SiH2I2 adsorbed on clean (100) surface of TiN (supercell area of 1.16 nm²) was studied in r2SCAN+rVV10, where its shortest silicon–titanium distance, from the molecule to the surface equals 2.66 Å, its shortest iodine–titanium distance, from the molecule to the surface equals 2.85 Å, its percentage elongation of the most stretched Si-I bond of the adsorbate equals 20 % and its sum of the Bader net atomic charges over the adsorbed molecule equals -1.15 e.